First-principles data

compound & space group & functional & DOS within ~0.2 eV of E_F [states/eV per atom] \\
\hline
C₃Ge₂Si₅ & P3m1 & RPBE & 0.212 \\